Calculated properties

Within PBEsol (partly with r2SCAN force constants) + T-matrix and Boltzmann transport, Sr on Ga's site in β-Ga2O3 in C2/m (octahedral Ga site, charge -1, no free-carrier scattering, 1e20 defects/cm³, averaged over directions) (remark: the same calculation in r2SCAN missed its lab check on dopants that give free carriers; the defect's scattering is probably a little low; probably a little high, from the phonon mesh) is found to have a reduction in lattice thermal conductivity at 300 K of 25 % and an additional thermal resistivity at 300 K of 19 m K/kW.